Calculated properties

transition-state theory on HSE06-D3(BJ)//r2SCAN+rVV10 gives the ligand transfer F* + PCl3 → Cl* + PFCl2, which hands Cl to a top Si atom (originally bonded to 3 O and 1 F) on α-cristobalite SiO2(101) slab with a surface concentration of 4.9 F atoms per nm² (1.63 nm² surface cell) (remark: r2SCAN+rVV10 missed its lab check on barriers) a log10 of the rate in s⁻¹ at which a free site reacts over the barrier with the gas at 1 Torr, 150 °C of -22.0, a log10 of the rate in s⁻¹ at which a free site reacts over the barrier with the gas at 1 Torr, 250 °C of -17.6, a log10 of the rate in s⁻¹ at which a free site reacts over the barrier with the gas at 1 Torr, 350 °C of -14.5, a log10 of the rate coefficient in s⁻¹ for crossing the activation barrier from the adsorbed state, 150 °C of -15.0, a log10 of the rate coefficient in s⁻¹ for crossing the activation barrier from the adsorbed state, 250 °C of -9.9 and a log10 of the rate coefficient in s⁻¹ for crossing the activation barrier from the adsorbed state, 350 °C of -6.4.
harmonic transition-state theory on r2SCAN+rVV10//rev-vdW-DF2 predicts that the reaction Ni(Me-amd)2* + H* → Ni(Me-amd)* + HMe-amd* on Ni/Si-terminated NiSi(010) (axes b < a < c) (HMe-amd: N,N'-dimethylacetamidine, Me-amd: N,N'-dimethylacetamidinate) (remark: the same calculation in rev-vdW-DF2 missed its lab check on barriers; the surface itself rearranges; only an estimate, as no saddle converged) has a log10 of the forward rate constant in s⁻¹ at 200 °C, per site at unit coverages of 3.6, a log10 of the forward rate constant in s⁻¹ at 300 °C, per site at unit coverages of 5.3, a log10 of the forward rate constant in s⁻¹ at 400 °C, per site at unit coverages of 6.5 and a log10 of the reverse rate constant in s⁻¹ at 300 °C, per site at unit coverages of 0.1.
r2SCAN+rVV10 gives a supported rhenium cluster of 2 atoms on uncovered CoSi2(111) (Si-Co-Si trilayer-terminated) (unreacted with the surface) (remark: this method missed its lab check; rests on an intact structure that is metastable against reacting with the surface) an energy change on going from the flat-lying to the heaped or upright form of -0.08 eV.
r2SCAN-D4//ωB97X-D3(BJ) gives the gas-phase abstraction by NH2 from Cu(iPr-amd), giving Cu(CH3CH(CH3)NC(CH2)NCH(CH3)CH3) and NH3 (iPr-amd: N,N'-diisopropylacetamidinate) (remark: the same calculation in ωB97M-V missed its lab check on transition metals' reaction enthalpies) a heat of reaction ΔH at 298 K of -52.8 kJ/mol.
ωB97M-V/SMD//B3LYP-D4 gives the aqueous reaction HF + Si(OH)3(OSc(OH)2(H2O)) → Si(OH)4 + ScF(OH)2(H2O) (undissociated molecules at 1 mol/L in pure water, no explicit solvent) (remark: checked against only a few measurements; the continuum hydrates HF too weakly) a reaction Gibbs energy Δ_rG at 25 °C of -47.8 kJ/mol and a reaction energy (electronic, no ZPE or thermal corrections) of -34.9 kJ/mol.
HSE06 ΔSCF on r2SCAN+rVV10 geometries predicts that a surface Si atom (bonded to 3 Si, and to Mg of the adsorbate; 0.1 Å below the adsorbate-free surface's top heavy atom; one of 2 alike) beside the adsorbed product of the step MgCp2 → Mg(C5H5)* + C5H5* on clean (100) surface of silicon with p(2×2) ordering of buckled dimers (adsorption density 0.85 nm⁻²) (remark: its lab check passed, but had no case like this; the product may have lower forms) has a Si 2p3/2 core ionization energy (relative to the vacuum level of the surface with no adsorbate, calibrated using one experimental peak) of 103.82 eV and a Si 2p3/2 core-level shift with respect to the substrate line of -0.47 eV.
PBEsol ΔSCF on r2SCAN+rVV10 geometries gives a surface Ga atom (bonded to 3 N, and to O of the adsorbate; level with the adsorbate-free surface's top heavy atom) beside intact adsorbed O3 on bare GaN(10-10) surface (adsorption density 1.01 nm⁻²) (remark: its lab check passed, but had no case like this; its calibration, in a metal, may not carry over; at best metastable, as a reacted form is lower) a Ga 2p3/2 core ionization energy (relative to the vacuum level of the surface with no adsorbate, calibrated using one experimental peak) of 1121.91 eV.
LAK on r2SCAN geometries gives a Zn atom (neighbours O at 1.93, 2.04, 2.13 and 2.45 Å; H at 1.68 Å; nearest metal Ga at 2.86 Å; 1.68 Å from the defect) at interstitial H (charge -1; as H on metal; nearest metals Zn at 1.7 Å, Ga at 1.8 Å, Zn at 3.1 Å, Zn at 3.2 Å and Ga at 3.2 Å) in amorphous ternary oxide containing gallium and zinc in a mole ratio of 1 to 1 (remark: such values missed their lab check; a learned potential made the glass; usually not the lowest form at this charge) a ⁶⁷Zn quadrupole coupling C_Q (eQV_zz/h) of -22.3 MHz and an asymmetry parameter of the nuclear quadrupole interaction of 0.71.
PBEsol ΔSCF on r2SCAN+rVV10 geometries predicts that an As atom (bonded to 3 H, and to Hf of the surface) of intact adsorbed AsH3 on aminated (001)-oriented monoclinic HfO2 with surface densities of 3.8 nm⁻² for bridging NH2 and 3.8 nm⁻² for bridging OH (adsorption density 0.95 nm⁻²) (remark: its lab check passed, but had no case like this; the surface is metastable, as it has a lower form; its calibration, in a metal, may not carry over) has an As 3d5/2 core ionization energy (relative to the vacuum level of the surface with no adsorbate, calibrated using one experimental peak) of 47.71 eV.
LAK on r2SCAN geometries gives an O atom (bonded to 2 In and 2 Zn; 2.67 Å from the defect) at an O vacancy (charge 0; the missing O was bonded to 3 In and 1 Zn; nearest metals In at 2.0 Å, Zn at 2.4 Å, In at 2.5 Å, In at 2.5 Å and In at 3.0 Å) in non-crystalline In–Ga–Zn oxide with [In]:[Ga]:[Zn] = 1:3:6 (remark: such values missed their lab check; a learned potential made the glass; it may ionize in a larger cell) a ¹⁷O NMR quadrupolar coupling parameter C_Q of -1.70 MHz.
r2SCAN on HSE06 geometries gives Si on Hf's site next to a vacancy of O in HfZrO4 (Pc) (polar orthorhombic phase, Hf and Zr in alternate (001) planes, charge +1, spin 1/2, on the O site with 2 Hf and 2 Zr at a mean 2.19 Å, about C1 symmetry, nucleus: Zr with 6 O at 2.04 to 2.26 Å, 3.49 Å from the atom with the most spin) (remark: this charge is never the stable one) a Voronoi spin population of the atom of 0.230 electrons.
PBE0-D3(BJ)/SMD//B3LYP-D4 gives the aqueous oxidation of the Si-Sb bond of Si(OH)3-SbH2 (a cluster model of antimony-doped silicon) by HO2⁻ (1 M etchant, +3 explicit H2O, multi-step oxidation) (remark: this method missed its lab check) a ΔG‡(25 °C, largest rise from reactants or any earlier minimum) of 43.2 kJ/mol and a decadic logarithm of the Eyring–Polanyi rate per bond in s⁻¹ at 25 °C with etchant at 1 mol dm⁻³ of 5.2.
r²SCAN gives La on Al's site next to Si on Al's site in α-Al2O3 (R-3c) (charge +1, atom: O with 1 Si at 1.81 Å and 3 Al at 1.89 to 2.07 Å, 1.8 Å from the defect) a ground-state Bader charge of O of -1.66 e and a defect-induced change in the Bader charge on oxygen of 0.01 e.
r2SCAN molecular dynamics gives the As PKA in aluminum arsenide (#216) (PKA bonded to 4 Al, 144-atom supercell, 0 K, recoil along [0.75 0.4 1], 54° from the direction to a bonded neighbor, impact parameter 1.4 Å relative to the As atom 3.8 Å ahead) (remark: not checked against measurements; from the kinematics of one head-on collision with a free atom) a lowest H ion impact energy that can deliver the threshold recoil for any residual damage of 313 eV, a lowest He ion impact energy that can deliver the threshold recoil for any residual damage of 85.2 eV, a lowest B ion impact energy that can deliver the threshold recoil for any residual damage of 37.2 eV, a lowest F ion impact energy that can deliver the threshold recoil for any residual damage of 25.4 eV, a lowest Ar ion impact energy that can deliver the threshold recoil for any residual damage of 18.1 eV and a lowest As ion impact energy that can deliver the threshold recoil for any residual damage of 16.4 eV.
r2SCAN with semicore states gives a Ga atom (bonded to 4 O at 1.85 to 1.89 Å) (the highest in coupling of 3 such) in amorphous ternary oxide containing indium and gallium in a mole ratio of 1 to 5 (quenched structure 7, no defects) (remark: such values missed their lab check; a learned potential made the glass) a ⁷¹Ga QCC (C_Q) of 24.2 MHz.
detailed balance with unit sticking on r2SCAN+rVV10//rev-vdW-DF2 gives CH3F* on Si-terminated ZrSi2(021) (c < a < b) (remark: the same calculation in rev-vdW-DF2 missed its lab check on binding energies) a base-10 logarithm of the desorption rate constant in s⁻¹ at 200 °C of 11.6, a base-10 logarithm of the desorption rate constant in s⁻¹ at 300 °C of 12.0 and a base-10 logarithm of the desorption rate constant in s⁻¹ at 400 °C of 12.4.
r2SCAN-D4/SMD//B3LYP-D4 predicts that Si–N bond cleavage in Si(CH3)(NH2)2-NHSiH3 (SiCN cluster model) by two HF molecules in aqueous solution (associative route in 1 M pre-associated etchant with 3 extra explicit solvent waters) (remark: this method missed its lab check) has a ΔG(separated reactants → reactant complex) at 25 °C of -11.4 kJ/mol, a free-energy difference at 25 °C (first intermediate, an adduct, minus separated reactants) of -44.4 kJ/mol, a ΔG(separated reactants → adduct Int2) at 25 °C of -74.8 kJ/mol, a G(TS3, Si-F forming) − G(separated reactants) at 25 °C of -54.6 kJ/mol, a Gibbs energy of the third reaction intermediate (adduct) minus the summed Gibbs energies of the individual reactants at 25 °C of -87.1 kJ/mol and a Gibbs free energy of the fourth transition state (H transfer) relative to the separated reactants at 25 °C of -66.6 kJ/mol.
RPBE//rev-vdW-DF2 predicts that the elementary step MoOBr2* → MoOBr* + Br* on the Si termination of Mo3Si(110) at 11.8 nm⁻² O precoverage (surface cell area 1.35 nm²) (remark: the layer has a lower arrangement that the search missed; the saddle has no imaginary mode on a rigid slab; the surface itself rearranges; the layer rearranges into a higher form than its reference, and a lower one may exist) has a change in apparent activation energy relative to the clean surface, both measured from the gas phase of 1.91 eV.
binary-encounter-Bethe (BEB) theory on G0W0 levels//ωB97X-D3(BJ) predicts that gaseous In(iPr)2 (name: diisopropylindium) (remark: not checked against measurements) has an electron-impact total ionization cross section (TICS) at 50 eV of 22.7 Å², an electron-impact total ionization cross section (TICS) at 70 eV of 23.7 Å², an electron-impact total ionization cross section (TICS) at 100 eV of 22.8 Å², an electron-impact total ionization cross section (TICS) at 200 eV of 17.9 Å², an electron-impact total ionization cross section (TICS) at 500 eV of 10.5 Å² and an electron-impact total ionization cross section (TICS) at 1000 eV of 6.41 Å².
optB88-vdW//rev-vdW-DF2 gives decomposition of adsorbed CHC to adsorbed CH and adsorbed atomic carbon on the Rh(100) surface (remark: not checked against measurements) a ΔE_rxn (species adsorbed separately) of -0.72 eV.
rev-vdW-DF2 predicts that the reaction Co(CH2CHCH2)(CO)3(g) + 1/4 chd(g) → Co(s) + 3/4 C6H6(g) + 3 CO(g) + 5/4 H2(g) (chd: 1,3-cyclohexadiene) (remark: this method missed its lab check, putting depositions too far uphill) has a ΔE_elec of reaction of 2.34 eV, a Gibbs reaction energy at 200 °C, all gases at 1 bar each of -0.38 eV, a Gibbs reaction energy at 300 °C, all gases at 1 bar each of -0.87 eV and a Gibbs reaction energy at 400 °C, all gases at 1 bar each of -1.35 eV.
r²SCAN gives the (N_P–H_i) defect complex in zinc-blende gallium phosphide (charge -1, C2v symmetry, local vibrational mode: the 6th highest of 6) (remark: the cell may be too small) a harmonic vibrational frequency of 425 cm⁻¹ and a ν̃_harm (¹⁴N → ¹⁵N at the defect's N) of 415 cm⁻¹.
optB86b-vdW on r2SCAN geometries predicts that iron diffusion by exchange with a vacancy in tantalum carbide (#225) (substitutional on the C site, paired with V_C) (remark: not checked against measurements) has an E_b(solute–vacancy), with E_b > 0 for attraction of 0.08 eV.
G0W0@ωB97X-D3(BJ)//ωB97X-D3(BJ) predicts that gaseous MoHCl4 (name: tetrachlorohydridomolybdenum) (remark: not checked against measurements) has a binding energy of the occupied level numbered 13 from the HOMO, degenerate sets counted once of 25.0 eV and a binding energy of the occupied level numbered 14 from the HOMO, degenerate sets counted once of 25.5 eV.